Calculated properties

rhombohedral MnBi₂Se₂Te₂ [R3m, #160] (under biaxial strain of -1% in the (0001) plane) was studied in PBE+D3(BJ), where its largest atomic spin magnetic moment equals 4.197 μ_B, its energy difference ΔE with respect to the unstrained lattice equals 1.452 meV per atom and its average in-plane normal stress (+ tensile, − compressive) equals -0.797 GPa.
orthorhombic Pd₂NiSb [Pmma, #51] was studied in GGA-PBE, where its unit-cell parameter a equals 9.035 angstrom, its cell parameter along the b axis equals 5.743 angstrom and its lattice constant c equals 4.782 angstrom.